(110)-oriented Si with an otherwise H-saturated surface, reaction SnCl3* + H* → SnCl2* + HCl(g) (elimination from an adsorbed fragment; the group's Cl leaves with the other site's H, and its Sn atom bonds to that site) at two bonded surface atoms (Ge-SnCl3 and Ge-H), 1.25 nm² supercell / RPBE//r2SCAN+rVV10 (remark: not checked against measurements; no saddle was found) / activation barrier: 1.45 eV / overall barrier (largest rise from any state to a later one, desorption included): 1.52 eV
hydroxylated α-quartz SiO2(10-10) with 7.6 vicinal silanols nm⁻², etch step (*O)3SiF + HF(g) + NH3(g) → (*O)2SiF2 + *OH + NH3(g) (HF breaking the Si-O back bond, with NH3 as the proton's relay), 1.31 nm² surface cell / HSE06-D3(BJ)//r2SCAN+rVV10 with a CCSD(T) cluster correction (remark: r2SCAN+rVV10 missed its lab check on barriers; a higher saddle may lie on the way; a proton is already shared or passed in the adsorbed state; the reference surface relaxed to a lower form) / activation barrier (from the adsorbed state): 1.88 eV
Ta(110) whose terrace holds 0.8 F atoms per nm², etch step *TaF3 + *F → TaF4(g) (the Ta is an adatom, and takes F from the terrace), 1.23 nm² surface cell / r2SCAN+rVV10 (remark: not checked against measurements; a higher saddle may lie on the way; its electronic state is in doubt) / activation barrier: 0.49 eV
bare zinc-blende ZnS(110), etch step Br2(g) → Br (on 1 S) + Br (on 2 Zn) (Br2 breaking its Br-Br bond), 1.22 nm² surface cell / HSE06-D3(BJ)//r2SCAN+rVV10 (remark: not checked against measurements; a lower path may exist) / activation barrier (from the adsorbed state): 0.31 eV / transition-state energy (relative to the separated reactants): -0.54 eV / reverse barrier: 0.04 eV
pristine β-Si3N4(0001), etch step *NH2 + *NH → *N + NH3(g) (NH3 forming from NH2 and a neighbouring NH; once the site has reacted with 3 HBr), 1.50 nm² surface cell / RPBE//r2SCAN+rVV10 (remark: not checked against measurements; the initial surface may have a lower form; the surface is metastable, as it has a lower form) / activation barrier: 1.09 eV / reverse barrier (from the adsorbed products): 1.35 eV / overall barrier (largest rise from any state to a later one, desorption included): 1.09 eV
Si(100)-(2×1):F with one F per dimer atom, etch step (*Si)2CF2 → the surface without it + CF2(g) (CF2 leaving; once the site has reacted with 1 F2; C in place of the reacting Si atom), 1.18 nm² surface cell / r2SCAN+rVV10 (remark: this method missed its lab check on barriers; no saddle was found) / activation barrier: 3.57 eV
(001)-(2×1) surface of Ge, clean away from the reaction site, reaction PH* → P* + H* (decomposition of an adsorbed fragment; the group's H moves to a surface Ge atom that is bonded to its site) bridging neighbouring atoms of two dimers in one row (Ge and Ge), 2.56 nm² surface cell / HSE06-D3(BJ)//r2SCAN+rVV10 (remark: r2SCAN+rVV10 missed its lab check on barriers; other bonds change too; the forward barrier counts from a state in which a bond has already changed; the surface rearranged as it relaxed) / activation barrier (from the start of the path): 1.51 eV / reverse barrier: 0.79 eV
bare monoclinic ZrO2(-111), ligand transfer O* + COCl2 → O-COCl* + Cl*, which hands Cl to a top Zr atom (originally bonded to 6 O), 1.33 nm² cell / HSE06-D3(BJ)//r2SCAN+rVV10 (remark: not checked against measurements; a lower path may exist) / activation barrier (from the adsorbed state): 0.17 eV / transition-state energy (relative to the separated reactants): -0.69 eV / reverse barrier: 2.38 eV / overall barrier (largest rise from any state to a later one): 0.17 eV